GGA-PBE run on CSi (No. 156), Al(Si) (site 2 of 5), 1 in every 20 substituted (remark: doubtful: it includes the strain energy of another functional's geometry) finished: substitution energy E_sub = 1.59 eV
GGA-PBEsol run on Ca2In2O5 (Ima2), Hg substituting for In (4-fold site), 1 in 8 (remark: doubtful: it includes the strain energy of another functional's geometry) finished: substitution energy E_sub = 3.80 eV
GGA-PBE run on AgSb3Ta2 (No. 115), Hg(Ag), 1 in every 4 substituted (remark: doubtful: it includes the strain energy of another functional's geometry) finished: substitution energy E_sub = 0.22 eV
r²SCAN run on LiS6Ti3 (No. 164), Hf(Ti) (site 2 of 2), 1 in every 9 substituted (remark: doubtful: it includes the strain energy of another functional's geometry) finished: substitution energy E_sub = -0.74 eV
LDA run on As2CdK4 (No. 166), Ba(K) (10-fold site), 1 in every 16 substituted (remark: doubtful: it includes the strain energy of another functional's geometry) finished: substitution energy E_sub = -0.38 eV
GGA-PBEsol run on Al3CuPt (No. 164), Pb(Al) (next to 6 Al, 1 Cu and 4 Pt), 1 in every 18 substituted (remark: doubtful: it includes the strain energy of another functional's geometry) finished: substitution energy E_sub = 2.60 eV
PBE+D3(BJ) run on WTiS2Te2 (P-6m2), Sb substituting for Te, 1 in 8 finished: substitution energy E_sub = 0.32 eV
PBE+D3(BJ) run on β-ClNZr, Se(Cl), 1 in every 8 substituted finished: substitution energy E_sub = 2.90 eV
LDA run on Ir2NiRuSi8 (No. 65), Ga(Ir), 1 in every 4 substituted (remark: doubtful: it includes the strain energy of another functional's geometry) finished: substitution energy E_sub = 2.38 eV
GGA-PBEsol run on Li7Pb2 (No. 65), Sb(Pb) (next to 13 Li and 1 Pb), 1 in every 8 substituted (remark: doubtful: it includes the strain energy of another functional's geometry) finished: substitution energy E_sub = -1.02 eV
GGA-PBE run on ordered Sc0.6Al0.4N (No. 12), Y(Sc) (site 2 of 2), 1 in every 9 substituted (remark: doubtful: it includes the strain energy of another functional's geometry) finished: substitution energy E_sub = 1.27 eV
vdW-DF2 run on Ba2Cu3LaO6 (No. 123), Sr(Ba), 1 in every 4 substituted finished: substitution energy E_sub = 0.17 eV
r²SCAN run on Al12CuRu (No. 38), Zn(Al) (next to 9 Al and 2 Ru), 1 in every 48 substituted finished: substitution energy E_sub = 0.22 eV
PET-OMat-S+D3(BJ) (machine-learned potential) run on ordered Hf0.5Ti0.5Cl4 (No. 3), Zr(Ti), 1 in every 4 substituted finished: substitution energy E_sub = -1.33 eV
PET-OMat-S+D3(BJ) (machine-learned potential) run on CuAg3Cl4 (P-43m), Co substituting for Cu, 1 in 4 finished: substitution energy E_sub = 0.81 eV
r²SCAN run on AsGa2InSb2 (No. 156), Sn(Sb) (next to 1 Ga and 3 In), 1 in every 8 substituted finished: substitution energy E_sub = 0.71 eV